First-principles data

According to r2SCAN+U, Sr2GdMoO6 in P2_1/c has a mean linear CTE at 300 K (r2SCAN+U, full QHA) of 7.4 ppm/K and a percentage of the positive CTE contribution offset by negative-Grüneisen modes at 300 K (r2SCAN+U) of 1 %.

According to DFT-HSE06, Tl2GeS3 in P-1 has a calculated E_g (direct) of 2.43 eV.

According to strained cells' levels (r2SCAN, without spin-orbit coupling), Cu2BeSiTe4 in I-42m has a deformation potential constant E_1 for electrons of 3.4 eV.

According to DFT-r2SCAN, Sr2RhO4 in I4/mmm has an E_form of -2.21 eV per atom.